Calculated properties

Calculations on rutile TiO2 with 2 B for Ti and 1 O vacancy in 12 formula units (lowest arrangement found, stress-free, space group P1, the ideal rutile cell's axes a ≤ b) with DFT-PBEsol (remark: not checked against measurements; the rutile cell is partly reconstructed; the rutile cell can't hold a distortion that may lower it; undoped rutile TiO2 comes out much too soft; includes local shifts around the defects) yield a polar displacement parallel to a averaged over titanium sites of 0.058 Å, a mean polar off-centring of titanium along the b axis of 0.037 Å and a c component of the average Ti polar displacement of 0.040 Å.
Calculations on a C atom (in C9H17HfN2; bonded to H, 2 C and Hf; one of 5 alike) of reacted HfCp(NMe2)3 (split into C9H17HfN2 (on Mo and O) and C2H6N (on Mo)) on Mo(110), with half a layer of O in threefold hollows (2×1) (coverage 0.89 per nm²) with PBEsol ΔSCF on r2SCAN+rVV10 geometries (remark: not checked against measurements; other products may be lower) yield a core-level C 1s binding-energy shift (relative to C bonded to H, 2 C and Hf in gaseous HfCp(NMe2)3, after adding the adsorbate-free surface's work function) of -0.02 eV.
Calculations on LiPd₂Sn [Fm3̄m] with RPBE + Boltzmann transport with electron-phonon scattering (remark: the same calculation in r2SCAN missed its lab check on Hall coefficients for a constant mean free path; the lattice has imaginary phonons at 295 K in one or more functionals) yield a 295 K ordinary Hall coeff. (low field, − for electrons, + for holes) of 0.383 ×10⁻¹⁰ m³/C and a μ_Hall (T = 295 K, e-ph scattering only) of 3.8 cm2/V·s.
With r2SCAN+rVV10, we obtain for a substrate-free ZrO₂ film 6 cation layers thick, cut parallel to the (100) plane of the antipolar Pbca crystal (indices for (a, b, c) = (10.1, 5.3, 5.1) Å, 4 H₂O(ads) per 27 Å² on each side) (remark: not checked against measurements; some molecules are loosely bound and turn easily; sensitive to the arrangement of H) a magnitude of the vacuum-level step across the film of 0.01 eV and a shift in bulk-based ionization potential from the bare-slab value (averaged over both surfaces) of 0.17 eV.